DFT results

compound & symmetry & case & theory & (PF/τ)_max (300 K) [×10¹⁰ W/(m K² s)] & (PF/τ)_max (600 K) [×10¹⁰ W/(m K² s)] & (PF/τ)_max (900 K) [×10¹⁰ W/(m K² s)] \\
\hline
orthorhombic lead dichloride & - & CB electrons & HSE06 + spin-orbit coupling & 13 & 26 & 34 \\
CoSbP & P21/c & holes & HSE06 + spin-orbit coupling & 10 & 32 & 63 \\